First-principles data

Calculations on HCOOH* → COOH* + H*, Ru(0001), 3.1 Me-amd nm⁻² precoverage (1.59 nm² cell, Me-amd: N,N'-dimethylacetamidinate) with rev-vdW-DF2 (remark: this method missed its lab check on clean surfaces' barriers) yield a reaction barrier measured from the adsorbed reactant of 0.36 eV and an E_a,rev (from separately adsorbed products) of 1.23 eV.
Calculations on the dissociation of adsorbed Ir(CH2CHCH2)3 into adsorbed Ir(CH2CHCH2)2(CH2CHCH) and H on O-precovered Ir(211) (7.7 O atoms per nm²) (1.82 nm² cell) with optB88-vdW//rev-vdW-DF2 (remark: the same calculation in rev-vdW-DF2 missed its lab check on clean surfaces' barriers) yield a reaction barrier measured from the adsorbed reactant of 1.08 eV and a transition-state energy referenced to the vapor-phase reactant of -1.30 eV.